First-principles data

HSE06 run on ordered Mg₀.₂₅Cd₀.₇₅Te [Fmm2, no. 42] finished: cell volume per atom = 34.9 Å³/atom
PBEsol run on CaAu₂GeS₂Se₂ [P2₁2₁2, no. 18] finished: ΔEf = -0.61 eV/atom
LDA run on Mg₂ZnGeO₄ [C2/m, no. 12] finished: calculated minimum direct band gap = 2.509 eV
PBEsol run on MgSnPAs [I2₁2₁2₁, no. 24] finished: reciprocal of the direction-averaged inverse hole effective mass = 0.196 m_e
PBEsol run on Au₂Co₂TeO₆ [C2/m, no. 12], +1.5% biaxial strain in the (010) plane finished: total magnetic moment per atom = 0.53 Bohr magnetons per atom
HSE06+D3 run on Zr₂TiPtS₈ [P2/m, no. 10], +2.4% uniaxial strain along [010] finished: a-axis lattice constant = 6.115 Å, lattice parameter b = 3.646 Å, lattice parameter c = 11.58 Å, D_calc = 4.387 g/cm^3, mean nearest-neighbor separation = 2.471 Å, min. Ti–1NN distance = 2.452 Å
SevenNet-0 (machine-learned potential) run on Ta2Pd3Pt3 [Pmmm] finished: ΔEf = -0.63 eV/atom
PBEsol run on HgSc4P4Te [R3m] finished: cell volume per atom = 19.8 Å³/atom
TM run on Sc₂TiO₃ [P3̄m1, no. 164], on the lattice of Sc2TiN3 finished: electronic density of states near the Fermi level (within about 0.2 eV) = 0.482 states/eV per atom
MACE-MPA-0 (machine-learned potential) run on Sr₂NiAu [P6₃/mmc, no. 194] finished: bulk modulus K = 26 GPa
PBEsol run on SnSb2Se2Te2 [Imm2] finished: cell volume per atom = 29.8 Å³/atom
PBEsol run on ordered Hf₀.₂₅Ti₀.₇₅V₂N [I4mm, no. 107] finished: cell volume per atom = 11.7 Å³/atom
r²SCAN+rVV10 run on AsF₃ [Ama2, no. 40] finished: calculated minimum direct band gap = 6.118 eV
BEEF-vdW run on Hf₆VSb₂ [P6̄2m, no. 189], at 1.5 GPa finished: cell volume per atom = 21.0 Å³/atom
r2SCAN run on Pt2Ni3B2 [C2/m] finished: min. Pt–1NN distance = 2.219 Å, largest Pt–ligand distance in the first coordination shell = 2.219 Å
RS-DDH run on Mg₂Lu₂O₅ [P6₃/mmc, no. 194] finished: calculated bandgap energy = 5.23 eV
PBEsol run on Au₂AgIn₂Sn [R3m, no. 160], -2.4% biaxial strain in the (0001) plane finished: cell volume per atom = 22.1 Å³/atom
PBEsol run on Mg4Ir8Al3Si [Pm-3m] finished: Hill shear modulus = 116.7 GPa, E_VRH = 295.8 GPa, stiffness matrix element C11 = 359.9 GPa, stiffness matrix element C12 = 138.6 GPa, stiffness matrix element C44 = 120.9 GPa, VRH Poisson's ratio = 0.268
r²SCAN+D3(BJ) run on Mo4ReS9Te [Cm], -1.6% biaxial strain in the (001) plane finished: total magnetic moment per atom = 0.05 Bohr magnetons per atom
r2SCAN run on Sr₂Mo₂NO₅ [P4/mmm, no. 123] finished: cell volume per atom = 12.5 Å³/atom
r2SCAN run on Sr₂BiSbO₂S₃ [P1̄, no. 2], P-1 order with 80% unlike pairs finished: cell volume per atom = 22.5 Å³/atom
r2SCAN run on FeAl [Pm-3m] (remark: doubtful: the cell's symmetry or starting geometry may have kept it from a lower structure) finished: total magnetic moment per atom = 1.01 Bohr magnetons per atom
WC run on Ga₂AlP₃ [Cm, no. 8] (remark: doubtful) finished: electron band mass = 0.28 m_e
HSE06 run on Co₅Cu [P6̄m2, no. 187] finished: electronic density of states near the Fermi level (within about 0.2 eV) = 0.288 states/eV per atom, spin polarization P close to the Fermi level = -21.88 %, largest local magnetic moment (spin contribution) = 2.096 μB
HSE06+D3 run on C₁₀H₇F₂N₃O [P1̄, no. 2] (remark: doubtful) finished: reciprocal of the direction-averaged inverse hole effective mass = 2.394 m_e
revTPSS run on Hf₃NbN [Pm3̄m, no. 221] finished: electronic density of states near the Fermi level (within about 0.2 eV) = 0.541 states/eV per atom
r2SCAN run on Lu₂O [P3̄m1, no. 164] finished: bulk modulus K = 99 GPa
r2SCAN run on Mg₇Sn [P6̄m2, no. 187] finished: a-axis lattice constant = 6.282 Å, lattice parameter c = 5.255 Å, D_calc = 2.671 g/cm^3, mean nearest-neighbor separation = 3.128 Å
PBEsol+D3(BJ) run on Te [Pm3̄m, no. 221], at 3 GPa finished: electronic density of states near the Fermi level (within about 0.2 eV) = 0.489 states/eV per atom, average Fermi velocity = 17.19 10⁵ m/s
r2SCAN run on La₂NiGa₁₀ [I4/mmm, no. 139], +2% biaxial strain in the (100) plane finished: electronic density of states near the Fermi level (within about 0.4 eV) = 0.247 states/eV per atom, mean biaxial stress (tension positive) = 2.274 GPa
HSE06 run on HfCoGe₂ [P4/nmm, no. 129] (remark: without LO-TO splitting) finished: highest optical phonon frequency at Γ = 323 cm-1
MACE-MPA-0 (machine-learned potential) run on Rh₄Au₂Ni₅ [P1̄, no. 2] finished: cell volume per atom = 13.5 Å³/atom